{"formula": "a-InGaZnO (In:Ga:Zn = 4:1:1)", "case": "O atom (neighbours In at 2.06 Å (which has 4 O), Ga at 2.14 Å (5 O), In at 2.19 Å (5 O), Zn at 2.28 Å (5 O); 2.59 Å from the defect) at an O vacancy (charge +2; the missing O was bonded to 3 In and 1 Ga; nearest metals In at 2.2 Å, In at 2.4 Å, Ga at 2.6 Å, In at 2.8 Å and In at 3.8 Å)", "xc": "LAK with a full core hole on r2SCAN geometries", "remark": "such values missed their lab check; a learned potential made the glass", "chemical shift of the O K absorption edge onset vs. the same atom with the defect absent [eV]": -1.53, "O K-edge NEXAFS centroid shift referenced to the same atom without the defect [eV]": -0.35}
{"formula": "adsorbate-free Cu2O(111)", "case": "ordered monolayer of the alcohol C12H26O (R-OH → RO* + H*, R = dodecyl, H* on a surface anion), grafting density 4.84 molecules/nm², 3 per simulation cell", "xc": "r2SCAN+rVV10 on rev-vdW-DF2 geometries", "remark": "not checked against measurements; a non-stoichiometric surface may be more stable; not every molecule is bonded to the surface; protons moved, so the layer isn't quite the equation's product; includes a rearrangement of the surface", "reaction energy per molecule relative to the uncoated surface and gas-phase molecules (negative = favorable) [eV]": -2.06}
{"formula": "SiO2(101) (α-cristobalite) with a surface hydroxyl density of 4.9 nm⁻² in the form of single silanols", "case": "etch step (*O)3Si(OH) + COF2(g) → (*O)3SiF + COF(OH)(g) (COF2 replacing OH), cell area 1.63 nm²", "xc": "HSE06-D3(BJ)//r2SCAN+rVV10", "remark": "r2SCAN+rVV10 missed its lab check on barriers", "activation energy Ea, referenced to the adsorbed state [eV]": 1.27, "transition-state energy relative to the separated reactants [eV]": 0.88, "reverse barrier height referenced to the adsorbed products [eV]": 2.30}
{"formula": "O-atom loss on electron ionization of gaseous HfO(OH) (products: Hf(OH)⁺ + O + 2 e⁻)", "xc": "r2SCAN-D4//ωB97X-D3(BJ)", "remark": "not checked against measurements", "reaction threshold energy from thermochemistry at 0 K [eV]": 14.13}